Sc₂Rh₅ZnB₂ in No. 127
functional: r2SCAN+rVV10
density: 8.86 g/cc
energy above the convex hull of competing phases: -97 meV/atom
cohesive energy Ec: 6.07 eV atom⁻¹
Fermi-level density of states: 0.44 per eV per atom

CaAg₂S₂ in No. 164
functional: r2SCAN
density: 5.13 g/cc
energy above the convex hull of competing phases: 21 meV/atom
cohesive energy Ec: 3.78 eV atom⁻¹

La₂MoN₃ in No. 71
functional: r2SCAN
density: 7.26 g/cc
energy above the convex hull of competing phases: 39 meV/atom
cohesive energy Ec: 5.91 eV atom⁻¹
Fermi-level density of states: 0.45 per eV per atom

Ag2HgSnSe2S2 in C2
functional: r2SCAN
density: 5.98 g/cc
energy above the convex hull of competing phases: 7 meV/atom
cohesive energy Ec: 2.84 eV atom⁻¹

HgPdP2O7 in C2/c
functional: r2SCAN+rVV10
density: 5.46 g/cc
energy above the convex hull of competing phases: 7 meV/atom
cohesive energy Ec: 4.64 eV atom⁻¹

Sr₂Ga₂S₅ in No. 164
functional: rev-vdW-DF2
density: 3.54 g/cc
energy above the convex hull of competing phases: 184 meV/atom

Sc₄Rh in No. 87
functional: r2SCAN+rVV10
density: 4.39 g/cc
energy above the convex hull of competing phases: 47 meV/atom
cohesive energy Ec: 4.94 eV atom⁻¹
Fermi-level density of states: 0.79 per eV per atom

IrCu₃ in No. 62
functional: r2SCAN
density: 12.87 g/cc
energy above the convex hull of competing phases: 32 meV/atom
cohesive energy Ec: 4.67 eV atom⁻¹
Fermi-level density of states: 0.41 per eV per atom

In2AlBi3 in I-4m2
functional: r2SCAN+rVV10
density: 6.84 g/cc
energy above the convex hull of competing phases: 16 meV/atom
cohesive energy Ec: 2.79 eV atom⁻¹
Fermi-level density of states: 0.01 per eV per atom

KMg₂FeAlSi₃O₁₂ in No. 1
functional: r2SCAN
density: 3.06 g/cc
energy above the convex hull of competing phases: 17 meV/atom
cohesive energy Ec: 5.81 eV atom⁻¹

TaWS₄ in No. 187
functional: rev-vdW-DF2
density: 7.37 g/cc
energy above the convex hull of competing phases: 16 meV/atom
Fermi-level density of states: 0.40 per eV per atom

Ba4Nb14O23 in Cmmm
functional: r2SCAN
density: 6.83 g/cc
energy above the convex hull of competing phases: -2 meV/atom
cohesive energy Ec: 6.74 eV atom⁻¹
Fermi-level density of states: 0.24 per eV per atom

CaNi4O6 in Cmcm
functional: r2SCAN+rVV10
density: 5.81 g/cc
energy above the convex hull of competing phases: 43 meV/atom
cohesive energy Ec: 5.08 eV atom⁻¹
Fermi-level density of states: 0.28 per eV per atom

tetragonal strontium molybdate
functional: r2SCAN
density: 4.69 g/cc
energy above the convex hull of competing phases: -254 meV/atom
cohesive energy Ec: 5.89 eV atom⁻¹
experiment: density 4.662 g/cm³ (scheelite)

Fe₃Co₄Al in No. 229
functional: r2SCAN
density: 7.81 g/cc
energy above the convex hull of competing phases: 14 meV/atom
cohesive energy Ec: 4.86 eV atom⁻¹
Fermi-level density of states: 0.20 per eV per atom

V3Se in I-42m
functional: r2SCAN
density: 7.06 g/cc
energy above the convex hull of competing phases: 225 meV/atom
cohesive energy Ec: 4.44 eV atom⁻¹
Fermi-level density of states: 0.82 per eV per atom

LaNiHg in Cmcm
functional: r2SCAN
density: 9.71 g/cc
energy above the convex hull of competing phases: 20 meV/atom
cohesive energy Ec: 3.44 eV atom⁻¹
Fermi-level density of states: 0.68 per eV per atom

RbCaBrCl₂ in No. 99
functional: r2SCAN+rVV10
density: 2.84 g/cc
energy above the convex hull of competing phases: 28 meV/atom
cohesive energy Ec: 3.91 eV atom⁻¹

CdGe2O5 in P-1
functional: r2SCAN+rVV10
density: 6.32 g/cc
energy above the convex hull of competing phases: 9 meV/atom
cohesive energy Ec: 4.73 eV atom⁻¹

Sn3WO6 in R3
functional: r2SCAN
density: 6.53 g/cc
energy above the convex hull of competing phases: 89 meV/atom
cohesive energy Ec: 5.17 eV atom⁻¹

Li₂PdAl in No. 216
functional: r2SCAN
density: 4.38 g/cc
energy above the convex hull of competing phases: 11 meV/atom
cohesive energy Ec: 3.23 eV atom⁻¹
Fermi-level density of states: 0.35 per eV per atom

Cs₂Sr(CO₃)₂ in No. 166
functional: rev-vdW-DF2
density: 4.17 g/cc
energy above the convex hull of competing phases: 10 meV/atom

CeRu2Si2 in I4/mmm
functional: PBEsol
density: 7.99 g/cc
Fermi-level density of states: 1.01 per eV per atom

hollandite titania
functional: r2SCAN+U
density: 3.43 g/cc
energy above the convex hull of competing phases: 65 meV/atom
experiment: density 3.46 g/cm³ (hollandite TiO2(H))